Calculated properties

At the anisotropic Eliashberg theory in PBEsol level, LaNi2P2 (space group I4/mmm) shows an anisotropic Eliashberg Tc of 0.2 K.